Calculated properties

Calculations on an O vacancy near the SiO₂/Si(001) interface (model 2) (0.3 Å into the amorphous SiO2 from interface 1, total charge 0, reaction: Si-Si + H2O → Si-OH + H-Si) with hybrid DFT (HSE06) (remark: one path at one site in one model; the bonds that change differ from those named; not checked against measurements) yield a forward barrier height of 0.22 eV, a barrier height for the reverse reaction of 1.89 eV and a ΔE_rxn of -1.66 eV.
With RPBE//r2SCAN+rVV10, we obtain for the removal of one surface atom as H2O(g) on fully dehydroxylated, siloxane-bridged α-quartz SiO₂(0001) following uptake of 7.0 HF/nm² on the clean surface (1.44 nm² slab cell) (remark: not checked against measurements; a rebuilt layer, which a real surface needn't reach; an upper bound) a minimum removal energy over the sites sampled, any ligands coming from the surface of -0.19 eV.
Calculations on an O atom (bonded to 2 In and 1 Ga; 3.13 Å from the defect) at an O vacancy holding one H (charge +1; as H on metal; the missing O was bonded to 2 In and 2 Zn; nearest metals Zn at 1.8 Å, In at 2.1 Å, In at 2.5 Å, Zn at 2.6 Å and In at 3.1 Å) in amorphous 3:1:2 indium-gallium-zinc oxide with HSE06 on r2SCAN geometries (remark: such values missed their lab check; a learned potential made the glass) yield a C_Q (e²qQ/h) of ¹⁷O of 5.72 MHz.
With r2SCAN with half a core hole, we obtain for an O atom (neighbours In at 2.07 Å (which has 6 O), In at 2.07 Å (5 O), In at 2.11 Å (6 O)) in amorphous oxide of In and Ga in the atomic ratio 3:1 (sample 4, generated by quenching, no defect introduced, smeared by 1 eV, energy axis anchored to the peak position measured for ZnO) (remark: such values missed their lab check; a learned potential made the glass) an O K-edge absorption threshold (taken at a cross-section of 0.25 Mb) of 531.45 eV, a centroid energy of the O K-edge absorption spectrum between 528 and 548 eV of 538.40 eV, an O K-edge NEXAFS peak position (1st of 2) of 533.8 eV and an absorption peak position E_peak at the O K edge (peak 2 of 2) of 538.4 eV.
With BEEF-vdW on rev-vdW-DF2 geometries, we obtain for an ordered monolayer of the carboxylic acid C12H24O3 (R-COOH → RCOO* + H*, R = 11-hydroxyundecyl, H* on a surface anion) on clean α-Al₂O₃(0001) surface (5.11 × 10¹⁴ molecules/cm², 1 per cell) (remark: not checked against measurements) a SAM formation energy per molecule vs the unfunctionalized surface and gas-phase precursor (negative if exothermic) of -2.55 eV.
With HSE06 ΔSCF on r2SCAN geometries, we obtain for a complex of a substitutional Al impurity at the Ga site and a vacancy on the O sublattice (Al_Ga–V_O) in InGaZnO₄ (P2/m) (Ga and Zn ordered in rows, charge +2, on the O site with 1 Ga at 1.94 Å and 3 In at 2.21 to 2.23 Å, atom: In with 5 O at 2.10 to 2.20 Å, 2.4 Å from the defect) (remark: such values missed their lab check, which had only other elements) an In 3d core-level shift relative to the same site in the perfect crystal of 0.99 eV and an In 3d core-level shift with respect to the site-averaged pristine bulk value of 1.01 eV.
With LAK on r2SCAN geometries, we obtain for an O atom (bonded to 1 In, 1 Ga and 1 Zn; to 1 In, 2 Ga and 1 Zn without the defect; 2.94 Å from the defect) at an O vacancy (charge +2; the missing O was bonded to 1 In, 1 Ga and 2 Zn; nearest metals Zn at 2.1 Å, In at 2.5 Å, Ga at 2.6 Å, Zn at 2.7 Å and Zn at 3.5 Å) in amorphous 4:2:3 indium-gallium-zinc oxide (remark: such values missed their lab check; a learned potential made the glass; includes a lasting rearrangement of the glass) a C_Q (e²qQ/h) of ¹⁷O of 4.59 MHz.
Calculations on hydrolytic cleavage of the silicon–nitrogen bond of the SiCN model compound Si(OH)₃-NHCH₃ by H2O in an aqueous medium (3 additional explicit water molecules, pure water, associative mechanism) with ωB97M-V/SMD//B3LYP-D4 (remark: this method missed its lab check; in ωB97M-V/SMD it lies below a neighboring minimum, so is no barrier from that side) yield a ΔG_TS1 referenced to the separate reactants (Si–O bond making and H transfer, T = 25 °C) of 49.8 kJ mol⁻¹ and a TS2 free energy vs. free reactants (2 H transfers, 25 °C) of 46.3 kJ mol⁻¹.
With r2SCAN+rVV10, we obtain for Sr₄Ti₃O₁₀ in the Ruddlesden-Popper structure (coherent (001) epitaxy on SrRuO₃, no misfit relaxation, film symmetry I4/mmm) (remark: not checked against measurements) an O weight at the valence band maximum (VBM) of 0.98 and a normalized projection of the CBM onto Ti atoms of 0.95.
With DFT (r2SCAN), we obtain for Rh (fcc) sigma-9 (221)[1-10] symmetric tilt boundary containing Cl (Rh substitutional site, 0.7 Å off the boundary plane, 1 solute/0.87 nm²) (remark: this method missed its lab check) a solute binding energy relative to a substitutional site in bulk Rh, negative if bound of -1.08 eV.
Calculations on a pair of neutral Ne and Ti atoms in vacuum (in the lowest electronic state located) with scalar-relativistic r2SCAN yield an excitation energy from the lowest to the next electron configuration found at 0.125 Å of 0.20 eV, an excitation energy from the lowest to the next electron configuration found at 0.15 Å of 0.24 eV, an excitation energy from the lowest to the next electron configuration found at 0.2 Å of 0.12 eV, an excitation energy from the lowest to the next electron configuration found at 0.45 Å of 0.26 eV, an excitation energy from the lowest to the next electron configuration found at 0.6 Å of 0.94 eV and an excitation energy from the lowest to the next electron configuration found at 0.7 Å of 0.23 eV.
Calculations on an Mo atom inserted into amorphous Ga₂O₃ (net charge +4, mean of per-cell minimum-energy sites) with DFT (r2SCAN) (remark: this method missed its lab check; a learned potential made the glass) yield a minimum interatomic distance to Mo of 1.93 Å.
With harmonic transition-state theory on optB88-vdW//rev-vdW-DF2, we obtain for the reaction CHCC* → CH* + C2* on Al-terminated θ-CuAl2(001) (remark: the same calculation in rev-vdW-DF2 missed its lab check on barriers) a log10 of the backward rate constant in site⁻¹ s⁻¹ at 300 °C and unit coverages of 0.3.
Calculations on the reaction HfCl4 → HfCl3* + Cl* (dissociative adsorption) on clean cobalt (0001) surface (in-plane supercell area 0.84 nm²) with r2SCAN+rVV10 yield a Bader net atomic charge on the reacting Co atom, transition state of 0.03 e, a Bader net atomic charge on the reacting Hf atom, transition state of 2.08 e and a Bader net atomic charge on the reacting Cl atom, transition state of -0.63 e.
Calculations on Sn on Ru's site in amorphous Ru50Ta50 (mean over sites) with RPBE on r2SCAN geometries (remark: the same calculation in r2SCAN missed its lab check; a learned potential made the glass; only 1 site gave a value; sites were chosen for an easy hop of the host's atom) yield a Q − Q_self for the vacancy hop, with Ru as the self-diffusing atom (barrier difference less binding) of -0.73 eV.
With HSE06 on r2SCAN geometries, we obtain for an O atom (bonded to 3 Ga at 1.80 to 1.99 Å) in amorphous In-Ga oxide (In:Ga = 1:1) (defect-free, quenched sample 1) (remark: such values missed their lab check; a learned potential made the glass) a C_Q (e²qQ/h) of ¹⁷O of 5.38 MHz.
Calculations on missing O atom with Cl added, near the boundary of amorphous SiO₂ on amorphous InGaZnO₄ (model 2) (within non-crystalline SiO₂, 1.7 Å from interface no. 1) with HISS (remark: one site in one model; not checked against measurements) yield a Cl binding energy at fixed charge state q = 0 (free-atom reference, positive = bound) of 3.04 eV.
With binary-encounter-Bethe (BEB) theory on Hartree-Fock orbitals with an ωB97M-V threshold, we obtain for gaseous AlF3(NCMe) (name: (acetonitrile)trifluoroaluminium) (remark: not checked against measurements; its ionization threshold is unsure) a peak electron-impact total ionization cross section (TICS) of 10.4 Å² and an electron ionization (EI) cross-section peak energy of 100 eV.
With r2SCAN-D4/SMD//B3LYP-D4, we obtain for the aqueous cleavage of the Ge-O bond of Ge(GeH3)3-OH (a cluster model of germanium) by F⁻ (3 additional explicit water molecules, 1 M etchant, associative mechanism) (remark: this method missed its lab check) an activation free energy at 25 °C (largest rise from the reactants or any earlier minimum) of 67.4 kJ mol⁻¹ and a common logarithm of the transition-state theory (TST) rate per bond per second in 1 molar etchant at 25 °C of 1.0.
Calculations on the gas-phase reaction SiF3(NEt2) → SiF3(NHEt) + C2H4 with transition-state theory on CCSD(T)//PBE0-D3(BJ) (remark: not checked against measurements) yield a log10 of the high-pressure-limit unimolecular rate constant k∞ in s⁻¹ at 200 °C of -21.3, a log10 of the high-pressure-limit unimolecular rate constant k∞ in s⁻¹ at 300 °C of -15.2 and a log10 of the high-pressure-limit unimolecular rate constant k∞ in s⁻¹ at 400 °C of -10.9.
Calculations on Ru growth on Ru(0001) by thermal ALD with sequential exposures to Ru(CH₂CHCH₂)₂(1,5-COD) and HCOOH (doses: 10 Pa for 2 s then 100 Pa for 10 s, with 5 s purges, cod: 1,5-cyclooctadiene) with a mean-field microkinetic model on rev-vdW-DF2 (worse than guessing on published processes) (remark: this model missed its lab check; the model has no sink for the precursor's carbon, so any that stays limits growth; no sign that the precursor is stable; rests on which adsorbates are assumed to crowd each other; the precursor may go on decomposing, so the real window may end far lower; the film may be impure) yield a top of the ALD temperature window over a 50 to 400 °C sweep of 400 °C.
With optB86b-vdW on r2SCAN geometries, we obtain for Co migration by the interstitial mechanism in TaN (P-6m2) (remark: not checked against measurements) an Em (3D) of 4.23 eV and an E_sol of Co at the highest saddle point (μ_Co = E_bulk) of 10.56 eV.
Calculations on a Zn atom (bonded to 4 O; 3.83 Å from the defect) at an O vacancy (charge 0; the missing O was bonded to 2 Ga and 1 Zn; nearest metals Zn at 1.6 Å, Ga at 1.6 Å, Ga at 2.7 Å, Zn at 3.7 Å and Ga at 3.7 Å) in amorphous oxide of Ga and Zn in the atomic ratio 1:1 with DFT (r2SCAN) (remark: such values missed their lab check; a learned potential made the glass; the sign means little, as η is near 1) yield a zinc-67 quadrupolar coupling C_Q of -19.3 MHz and a quadrupolar asymmetry parameter ηQ of 0.99.
Calculations on the conversion of aqueous [Fe(H₂O)₆]²⁺ to [Fe(H₃SiO₄)(H₂O)₅]⁺ by uptake of H₃SiO₄⁻ and loss of H₂O (ligand, in any protonation state: silicate) with ωB97M-V/SMD//B3LYP-D4 with no outer waters (remark: this method missed its lab check; the method's mean absolute error on like measurements is 8.1 log units) yield a log10 of the association constant at 25 °C of 10.6 and a standard reaction Gibbs energy at 25 °C of -60.5 kJ mol⁻¹.
With optB88-vdW//r2SCAN+rVV10, we obtain for an inhibitor layer of butylamine (bound by BuNH2 → C4H10N* + ½ H2) on clean (111) surface of copper (in-plane cell area 1.48 nm²) (remark: r2SCAN+rVV10 missed its lab check on layers' densities and losses) a ΔE_rxn per added molecule, 4 → 4.7 nm⁻² of -0.15 eV and a ΔE_rxn per added molecule, 4.7 → 5.4 nm⁻² of -0.10 eV.
With ωB97M-V//ωB97X-D3(BJ), we obtain for the gas-phase ion-pair formation e⁻ + LiCp → Li⁺ + Cp⁻ + e⁻ (remark: not checked against measurements) a reaction threshold energy from thermochemistry at 0 K of 7.27 eV.
With PBE0-D3(BJ)//ωB97X-D3(BJ), we obtain for gaseous SeO3 (name: selenium trioxide) an IP_vert of 12.72 eV.
With harmonic transition-state theory on rev-vdW-DF2, we obtain for the reaction Ir(cod)(Cp)* + O* → Ir(Cp)* + cyclo[CH(O)CH2CH2CHCHCH2CH2CH]* on Ir(111) (cod: 1,5-cyclooctadiene) (remark: this method missed its lab check on barriers; the path may rise further; only an estimate, as no saddle converged) a log₁₀(k1/s⁻¹), forward step, per site with θ = 1 for each adsorbed reactant, T = 200 °C of 10.6, a log₁₀(k1/s⁻¹), forward step, per site with θ = 1 for each adsorbed reactant, T = 300 °C of 11.0, a log₁₀(k1/s⁻¹), forward step, per site with θ = 1 for each adsorbed reactant, T = 400 °C of 11.3 and a log10 of the backward rate constant in site⁻¹ s⁻¹ at 300 °C and unit coverages of -5.1.
Calculations on the reaction chain-C6* → CCCCC* + C* on Al/Ir-terminated IrAl(110) (chain-C6: a chain of bare carbon atoms) with optB88-vdW//rev-vdW-DF2 (remark: not checked against measurements) yield a ΔE of reaction with adsorbates at infinite separation of 0.72 eV.
With hybrid DFT (HSE06), we obtain for YPdGe (Imm2) (geometry optimized at the r²SCAN level, axis convention a < c < b) a ρ₀λ product along a (constant mean free path approximation) of 14.8 ×10⁻¹⁶ Ω m², a ρλ along the b axis at constant λ of 48.2 ×10⁻¹⁶ Ω m², a (ρ₀λ)_c, constant mean free path of 39.6 ×10⁻¹⁶ Ω m² and a resistivity-mean free path product ρλ in the constant-λ approximation (from the orientationally averaged conductivity) of 26.4 ×10⁻¹⁶ Ω m².
Calculations on the interstitial-type Frank partial dislocation in ZnSe (F-43m) ((111) stacking fault bounded by 1/3⟨111⟩ partials running along ⟨110⟩, minimum-energy core found, arrayed dipoles with a core-to-core spacing of 20 Å) with dielectric-dependent r2SCAN hybrid on r2SCAN geometries (remark: the same calculation in HSE06 missed its lab check) yield an energy of the highest occupied state above the bulk valence band maximum, taken over both cores, for a bulk band gap of 2.83 eV of 0.63 eV and a LUMO energy above the bulk valence-band edge, both cores considered, with a bulk bandgap of 2.83 eV of 2.59 eV.
With hybrid DFT (HSE06), we obtain for half-Heusler MgNiBi (crystal structure from r2SCAN) a ballistic conductance per unit area across the (001) plane of 0.666 ×10¹⁵ S/m², a ballistic conductance per unit area across the (110) plane of 0.655 ×10¹⁵ S/m² and a ballistic conductance per unit area across the (111) plane of 0.683 ×10¹⁵ S/m².